Simulation summary

[r²SCAN with HSE06 band edges] rutile SnO2 (P42/mnm), interstitial F (remark: a lower state may be missing; such peaks were too low in GaN): peak photon energy emitted if hole capture by the -1 charge state is radiative = 0.78 eV
[r²SCAN with HSE06 band edges] β-trisilicon tetranitride, interstitial titanium atom (Ti(i)) (remark: a lower state may be missing; such peaks were too low in GaN): peak emission energy E_em for electron capture at charge +2 (if radiative) = 2.62 eV
[r²SCAN with HSE06 band edges] hexagonal germanium oxide, interstitial aluminum atom (Al(i)) (remark: a lower state may be missing; such peaks were too low in GaN): peak emission energy E_em for electron capture at charge +2 (if radiative) = 1.73 eV
[r²SCAN with HSE06 band edges] rhombohedral IGZO (ZnInGaO4) (R3m, No. 160), vanadium-on-zinc substitution (remark: an unsure finite-size correction; such peaks were too low in GaN; this method missed its lab check on levels): peak photon energy emitted if hole capture by the +2 charge state is radiative = 0.79 eV
[r²SCAN+rVV10 with HSE06 band edges] 2H-molybdenum(IV) sulfide (P63/mmc, No. 194), palladium-on-molybdenum substitution (PdMo) (remark: a lower state may be missing; such peaks were too low in GaN): peak emission energy E_em for electron capture at charge 0 (if radiative) = 0.67 eV
[r²SCAN with HSE06 band edges] α-quartz silicon dioxide, lead-on-silicon substitution (PbSi) (remark: such peaks were too low in GaN): peak photon energy emitted if hole capture by the -1 charge state is radiative = 3.42 eV
[r²SCAN with HSE06 band edges] sinoite (disilicon dinitride oxide), interstitial palladium atom (Pd(i)) (remark: a lower state may be missing; such peaks were too low in GaN): peak emission energy E_em for electron capture at charge +1 (if radiative) = 2.89 eV
[r²SCAN with HSE06 band edges] cubic boron nitride, interstitial hydrogen atom (H(i)) (remark: a charge may not be stable; such peaks were too low in GaN; not checked against measurements): peak photon energy emitted if hole capture by the 0 charge state is radiative = 3.26 eV
[r²SCAN+rVV10 with HSE06 band edges] alpha-germanium monotelluride, iron-on-germanium substitution (FeGe) (remark: such peaks were too low in GaN; this method missed its lab check on levels): peak photon energy emitted if hole capture by the -1 charge state is radiative = 0.44 eV
[r²SCAN+rVV10 with HSE06 band edges] 2H-WSe2 (P63/mmc), interstitial Zn (remark: a lower state may be missing; such peaks were too low in GaN): peak photon energy emitted if hole capture by the 0 charge state is radiative = 0.77 eV
[r²SCAN with HSE06 band edges + a polaron self-interaction correction] wurtzite aluminium nitride, strontium-on-aluminum substitution (SrAl) (remark: such peaks were too low in GaN; this method missed its lab check on levels): peak emission energy E_em for electron capture at charge 0 (if radiative) = 3.15 eV
[r²SCAN with HSE06 band edges] ferroelectric LN, ruthenium-on-lithium substitution (RuLi) (remark: such peaks were too low in GaN): peak photon energy emitted if hole capture by the +2 charge state is radiative = 1.76 eV
[r²SCAN with HSE06 band edges] fluorite cerium(IV) oxide, carbon-on-cerium substitution (CCe) (remark: such peaks were too low in GaN): peak emission energy E_em for electron capture at charge +1 (if radiative) = 1.94 eV
[r²SCAN with HSE06 band edges] B-niobia, chromium-on-niobium substitution (CrNb) (remark: a charge may not be stable; such peaks were too low in GaN; this method missed its lab check on levels): peak photon energy emitted if hole capture by the -1 charge state is radiative = 1.45 eV
[r²SCAN with HSE06 band edges] monoclinic InAl7N8 (Cm, No. 8), bismuth-on-indium substitution (BiIn), atomically ordered alloy (remark: such peaks were too low in GaN): peak emission energy E_em for electron capture at charge +2 (if radiative) = 2.01 eV
[r²SCAN with HSE06 band edges] monoclinic tetraboron carbide (B4C) (Cm, No. 8), chlorine-on-carbon substitution (ClC), Wyckoff 2a site, 4-fold coordinated by B, mean neighbour distance 1.56 Å (remark: such peaks were too low in GaN): peak photon energy emitted if hole capture by the 0 charge state is radiative = 1.94 eV